Simulation summary

Within r2SCAN, zeolite SSZ-24 (silica) (space group P6/mcc, no. 192) is found to have a conduction-band effective mass of 0.67 m_0. Experiment gives SiO2 (amorphous) an electron mass of 0.5 m_e (film, tunnelling effective mass, thermally grown thin oxide, Fowler-Nordheim tunnelling).

Within r2SCAN, Na<sub>4</sub>PtSc<sub>3</sub>O<sub>8</sub> (space group C2/m, no. 12) is found to have a conduction-band effective mass of 2.70 m_0.

Within r2SCAN+rVV10, C<sub>13</sub>H<sub>8</sub>N<sub>2</sub>O<sub>5</sub> (space group P-1, no. 2) is found to have a conduction-band effective mass of 7.30 m_0.

Ba(SCN)2 (space group C2/c) was studied in r2SCAN, where its conduction-band effective mass equals 2.20 m_0.

Within r2SCAN+U, LiAgMnCl<sub>4</sub> (space group Imma, no. 74) is found to have a conduction-band effective mass of 0.43 m_0.

C<sub>4</sub>H<sub>8</sub>ClNO<sub>2</sub>S (space group P2<sub>1</sub>/c, no. 14) was studied in r2SCAN+rVV10, where its conduction-band effective mass equals 8.00 m_0.

Hg<sub>3</sub>SnS<sub>2</sub>F<sub>6</sub> (space group P-3m1, no. 164) was studied in r2SCAN, where its conduction-band effective mass equals 0.69 m_0.

Ca<sub>3</sub>Te<sub>2</sub>Se (space group Immm, no. 71) was studied in r2SCAN+rVV10, where its conduction-band effective mass equals 0.38 m_0.

Within r2SCAN+U+rVV10, MgMn5FeO12 (space group P1) is found to have a conduction-band effective mass of 1.70 m_0.

BaFe(SO<sub>4</sub>)<sub>2</sub> (space group P-1, no. 2) was studied in r2SCAN+U, where its conduction-band effective mass equals 26.00 m_0.

Within r2SCAN, Sr2PrCu2GaO7 (space group Ima2) is found to have a conduction-band effective mass of 0.98 m_0.

Cs<sub>2</sub>Mn(SeO<sub>4</sub>)<sub>2</sub>·6H<sub>2</sub>O (space group P2<sub>1</sub>/c, no. 14) was studied in r2SCAN+U, where its conduction-band effective mass equals 0.60 m_0.

Ba<sub>3</sub>Ag<sub>3</sub>InTe<sub>6</sub> (space group Cmc2<sub>1</sub>, no. 36) was studied in r2SCAN+rVV10, where its conduction-band effective mass equals 0.25 m_0.

Within r2SCAN+rVV10, RbNa<sub>3</sub>Ca<sub>4</sub>Cl<sub>12</sub> (space group Im-3, no. 204) is found to have a conduction-band effective mass of 0.44 m_0.

BaMnAsF (space group P4/nmm) was studied in r2SCAN, where its conduction-band effective mass equals 2.80 m_0.

SrCrSn<sub>2</sub>F<sub>8</sub> (space group Pmmm, no. 47) was studied in r2SCAN+U, where its conduction-band effective mass equals 3.40 m_0.

Bi2Ga2Al2O9 (space group Pbam) was studied in r2SCAN, where its conduction-band effective mass equals 0.64 m_0.

HoP<sub>3</sub>O<sub>9</sub> (space group Cc, no. 9) was studied in r2SCAN, where its conduction-band effective mass equals 0.55 m_0.

Within r2SCAN, zirconium dioxide (space group P4/nbm, no. 125) is found to have a conduction-band effective mass of 1.40 m_0.

K<sub>6</sub>AuBr<sub>5</sub> (space group C2/m, no. 12) was studied in r2SCAN+rVV10, where its conduction-band effective mass equals 1.50 m_0.

Within r2SCAN+rVV10, Ba(OH)<sub>2</sub>·3H<sub>2</sub>O (space group Pnma, no. 62) is found to have a conduction-band effective mass of 0.46 m_0.

Within r2SCAN+rVV10, C<sub>18</sub>H<sub>24</sub>Br<sub>4</sub>I<sub>2</sub>S<sub>8</sub> (space group C2/m, no. 12) is found to have a conduction-band effective mass of 4.30 m_0.

Within r2SCAN+rVV10, C<sub>4</sub>H<sub>12</sub>N<sub>2</sub>O<sub>8</sub>P<sub>2</sub>Zn<sub>2</sub> (space group P-1, no. 2) is found to have a conduction-band effective mass of 0.79 m_0.

Bi<sub>6</sub>FeNb<sub>3</sub>O<sub>18</sub> (space group P1, no. 1) was studied in r2SCAN+U, where its conduction-band effective mass equals 5.50 m_0.